* hexagonal WC in P-6m2, Rh impurity, Δμi ≤ 0 and vacancy E_f ≥ 0 as the only bounds on the rich limits, no limits from other compounds: PBEsol on r2SCAN geometries (remark: the same calculation in r2SCAN missed its lab check; this route is in doubt) equilibrium activation energy of diffusion by C vacancies, from its most stable site (W-rich) 9.61 eV, equilibrium activation energy of diffusion by C vacancies, from its most stable site (C-rich) 11.08 eV
* ZrC in Fm-3m, dissolved Au, rich limits set by the pure elements or spontaneous vacancies, ignoring other compounds: r2SCAN (remark: this method missed its lab check) equilibrium activation energy of diffusion by C vacancies, from its most stable site (Zr-rich) 3.42 eV, equilibrium activation energy of diffusion by C vacancies, from its most stable site (C-rich) 4.57 eV